Simulation summary

According to PBEsol, tetragonal Cu8Ga in I4/mmm, No. 139 (+1% uniaxial strain along [001]) has a computed E_gap of 0.00 eV.

At the HSE06 level, Cs4AuH3 in Pmmm shows a computed E_gap of 2.49 eV.

According to r2SCAN+D3(BJ), InAl5P2As4 in P3m1 (-1% biaxial strain in the (0001) plane) has a computed E_gap of 0.91 eV.

At the HISS level, orthorhombic AgAu in Pmma, No. 51 shows a computed E_gap of 0.00 eV.